Simulation summary

- tetragonal La2Rh4ZnAs3 [P-4m2, no. 115]: r²SCAN 5d-projected electron count per La site in the occupied bands 2.2, La 5d-band center vs. E_F (occupied states) -2.85 eV, 4f-projected electron count per La site in the occupied bands 0.2, La 4f-band center vs. E_F (occupied states) -2.01 eV, 4d-projected electron count per Rh site in the occupied bands 8.4, Rh 4d-band center vs. E_F (occupied states) -2.84 eV
- trigonal chromium sesquiselenide [P-31c, no. 163]: r²SCAN 3d-projected electron count per Cr site in the occupied bands 4.7, Cr 3d-band center vs. E_F (occupied states) -2.39 eV, 4p-projected electron count per Se site in the occupied bands 4.6, Se 4p-band center vs. E_F (occupied states) -3.12 eV